DFT results

## B1 Ba1 F5 (100) surface in Pmn21, no. 31, 12.4 Å film
sX-LDA results
remark: doubtful: the run may have ended in a false, metastable or unconverged electronic or spin state
IP: 10.7 eV

## As1 In1 Se1 Zn1 (11-20) surface in R3m, no. 160, 4.2 Å film
DFT-r2SCAN results
IP: 5.6 eV

## RbSbF3Br in P-1, (010) surface, 6.8 Å film
HISS results
IP: 7.2 eV

## C1 Cd1 N2 (110) surface in I-42d, no. 122, 3.4 Å film
DFT-PBEsol results
IP: 5.5 eV

## ordered Ba0.5Sr0.5Se0.5Te0.5 (11-20) surface in R3m, no. 160, 7.0 Å film
DFT-r2SCAN results
IP: 3.9 eV

## Al2 B2 Ga1 N5 (010) surface in Imm2, no. 44, 7.1 Å film
r²SCAN+SOC results
IP: 4.2 eV

## ScNbO4 (scandium niobium oxide) in C2/c, no. 15, (010) face, 10.5 Å film
HISS results
remark: doubtful: the cells may differ in a second way, such as a distortion that only some of them made, so their differences needn't come from the stated change
IP: 8.3 eV

## RbLi2InCl6 in R-3, (11-20) surface, 9.6 Å film
DFT-r2SCAN results
IP: 7.6 eV

## Ge3 O4 (010) surface in Pbam, no. 55, 12.5 Å film
DFT (LDA) results
IP: 6.0 eV

## CoVO4 in Cmcm, (110) surface, 13.5 Å film
DFT-HSE06 results
remark: doubtful
IP: 6.2 eV

## Cs2TlCl5 in I4mm, (100) surface, 15.4 Å film
HISS+SOC results
IP: 8.4 eV

## Ag1 P1 S1 (100) surface in Pnma, no. 62, 17.7 Å film
optB88-vdW results
IP: 4.6 eV